First-principles data

At the DFT (r2SCAN) level, an O atom (bonded to 1 Ga and 2 Zn; 3.78 Å from the defect) at interstitial H (charge +1; as a hydroxyl; nearest metals Zn at 2.4 Å, Zn at 2.4 Å, Ga at 2.7 Å, In at 2.9 Å and Zn at 3.4 Å) in amorphous InGaZnO4 of low density (4.75 g/cm³) (remark: such values missed their lab check; a learned potential made the glass) shows a quadrupole coupling C_Q of ¹⁷O of 4.10 MHz and a field-gradient asymmetry η of 0.45. At the LAK on r2SCAN geometries level, an O atom (bonded to 3 In and 1 Ga; 2.92 Å from the defect) at an O vacancy holding one H (charge -1; as H on metal; the missing O was bonded to 1 In, 1 Ga and 1 Zn; nearest metals Zn at 1.9 Å, In at 2.2 Å, Ga at 2.4 Å, Ga at 3.0 Å and Ga at 3.4 Å) in amorphous In-Ga-Zn oxide (In:Ga:Zn = 2:1:1) (remark: such values missed their lab check; a learned potential made the glass; metals trap two of the electrons, and in HSE06 such forms are almost never as stable as charge +1; includes a lasting rearrangement of the glass) shows a quadrupole coupling C_Q of ¹⁷O of -2.55 MHz.